First-principles data

Within r²SCAN+rVV10, initially bare cubic TaN(100), after adsorbing 10.4 H per nm² (0.77 nm² cell) (remark: a rebuilt layer, which a real surface needn't reach; from a provisional projection; the slab may be too thin; the starting surface has a lower form) is found to have a mean H-Ta ICOHP (added H bonded to 2 Ta) of -2.53 eV and a mean H-Ta bond order ICOBI (added H bonded to 2 Ta) of 0.37.